derived from a search for surface states (r²SCAN) predicts that normal spinel magnesium orthostannate (space group Fd-3m, No. 227) (remark: may differ on a face or cut of like energy; a learned potential puts a cut that couldn't be used 0.15 J/m² lower) has a surface-to-bulk band gap ratio (semilocal DFT) of 50 %.